{"compound": "Au2CuPd3", "space_group": "Cmmm", "method": "r2SCAN", "colour CIELAB (L*)": 81, "colour CIELAB (a*)": 1, "colour CIELAB (b*)": 7, "colour CIELAB (C*)": 7}